Within HSE06, layered perovskite Sr2MoO4 (I4/mmm) is found to have a V/N of 13.8 Å^3/atom.

A (001) slab of tetragonal CaCu$_{4}$P$_{2}$ (P4$_{2}$/mnm) (5.6 Å thin film) was studied in BLYP, where its density of states within about 0.2 eV of the Fermi energy equals 0.292 states/eV per atom.

A neutral S vacancy in Sc2InS4 (I41/amd) (28-atom cell) was studied in LDA, where its density of states within about 0.4 eV of the Fermi energy equals 0.307 states/eV per atom.

Within r²SCAN, tetragonal ScMnSi (P4/nmm) is found to have a computed electronic band gap of 0.00 eV.